Within r2SCAN meta-GGA, Hf4Fe3Ir intermetallic (P4/mmm, tetragonal) is found to have a magnetization M of 0.15 μB per atom.

Within DFT (PBEsol), B5P2AsSb2 (R3m, rhombohedral) is found to have a computed direct band gap of 1.149 eV.

Within HSE06 hybrid DFT, hafnium zirconium carbide (HfZr2C2) (Immm, orthorhombic) is found to have a lowest optical-branch frequency at the BZ center (negative for an imaginary mode) of 141.3 cm-1.

Within DFT (PBEsol), GaIn3P3As (Pm, monoclinic) is found to have a mean In-site bond distance (CN = 4) of 2.553 Å.

Within PET-OMat-S+D3(BJ) (machine-learned potential), SnSi3Sb4S4 (P1) is found to have a cell volume per atom of 26.3 Å³/atom.

Within DSH, hafnium zirconium titanium oxide (HfZr2TiO8) (C222, orthorhombic) (+1.5% (010) biaxial strain) is found to have a computed direct band gap of 5.661 eV.

Within r2SCAN meta-GGA, Pb2LaTaO6 (R-3) is found to have a G_VRH of 40.43 GPa, a Young's modulus E in the Hill approximation of 107.3 GPa, a c11 of 165.9 GPa, a c12 of 99.06 GPa and a c13 of 66.41 GPa.

vanadium platinum sulfide (VPt2S6) (P-3m1, trigonal) (P = 8 GPa) was studied in OFR2, where its computed band gap Eg equals 0.00 eV.